Al₃Nb₄ [I4/mmm] by r2SCAN → lattice parameter a 3.431 angstrom, c 20.66 angstrom, mass per unit volume 6.183 g cm⁻³, mean distance to the closest neighbouring atom 2.802 angstrom, shortest center-to-vertex distance in the Nb coordination polyhedron 2.769 angstrom, distance from Nb to its farthest first-shell neighbor 3.431 angstrom